Compound	Symmetry	Case	Functional	Remark	Distance from the C atom to its nearest neighbour, F (charge -2) [Å]	Displacement of the C atom from the lattice site (charge -2) [Å]	Distance from the C atom to its nearest neighbour, F (charge -3) [Å]	Displacement of the C atom from the lattice site (charge -3) [Å]
calcium fluoride	Fm-3m, cubic	C_Ca center	DD-RSH-CAM	this charge state isn't settled	1.30	1.84	1.81	2.15